Relaxed structures from a DFT study of the reaction Rh(CH2CHCH2)(CO)2* + H* → Rh(CO)2* + CH3CHCH2* on Rh(111) precovered with 9.9 H per nm²

They can include metastable forms and reference structures, such as a clean host or a free molecule. Learned potentials proposed many of the starting structures, and made any amorphous part.

A slab (H10Rh64), relaxed in rev-vdW-DF2 with the first 32 atoms held:
74
Lattice="10.7803 0 0 -5.3901 9.336 0 0 0 25" pbc="T T F"
Rh 0 1.556 6
Rh 2.695 1.556 6
Rh 5.39 1.556 6
Rh 8.085 1.556 6
Rh -1.347 3.89 6
Rh 1.347 3.89 6
Rh 4.043 3.89 6
Rh 6.738 3.89 6
Rh -2.695 6.224 6
Rh 0 6.224 6
Rh 2.695 6.224 6
Rh 5.39 6.224 6
Rh -4.043 8.558 6
Rh -1.348 8.558 6
Rh 1.348 8.558 6
Rh 4.043 8.558 6
Rh 1.347 0.778 8.2
Rh 4.043 0.778 8.2
Rh 6.738 0.778 8.2
Rh 9.433 0.778 8.2
Rh 0 3.112 8.2
Rh 2.695 3.112 8.2
Rh 5.39 3.112 8.2
Rh 8.085 3.112 8.2
Rh -1.347 5.446 8.2
Rh 1.347 5.446 8.2
Rh 4.043 5.446 8.2
Rh 6.738 5.446 8.2
Rh -2.695 7.78 8.2
Rh 0 7.78 8.2
Rh 2.695 7.78 8.2
Rh 5.39 7.78 8.2
Rh 6.734 6.999 10.349
Rh 2.695 0.005 10.353
Rh 5.396 0.004 10.361
Rh 8.084 0.005 10.377
Rh 10.771 0.006 10.361
Rh 1.344 2.341 10.371
Rh 4.044 2.34 10.367
Rh 6.741 2.334 10.374
Rh 9.427 2.337 10.38
Rh -0.001 4.665 10.377
Rh 2.692 4.668 10.376
Rh 5.388 4.663 10.368
Rh 8.085 4.661 10.368
Rh -1.345 6.998 10.361
Rh 1.35 7 10.37
Rh 4.037 7.002 10.369
Rh 2.691 1.512 12.545
Rh -2.736 6.264 12.543
Rh 5.423 6.25 12.543
Rh -4.034 8.557 12.514
Rh -1.372 8.57 12.52
Rh 0.026 1.527 12.57
Rh 5.351 1.536 12.576
Rh 8.076 1.557 12.62
Rh -1.372 3.911 12.608
Rh 1.337 3.881 12.602
Rh 4.045 3.888 12.601
Rh 6.724 3.926 12.578
Rh 2.686 6.244 12.595
Rh -0.032 6.273 12.574
Rh 1.295 8.557 12.572
Rh 4.081 8.55 12.571
H 2.684 3.085 13.549
H -1.386 5.497 13.549
H 1.328 5.471 13.546
H 4.058 5.474 13.54
H 2.69 7.792 13.539
H 6.695 0.763 13.565
H 9.466 0.759 13.559
H -0.003 3.093 13.552
H 5.372 3.116 13.561
H 8.067 3.135 13.575
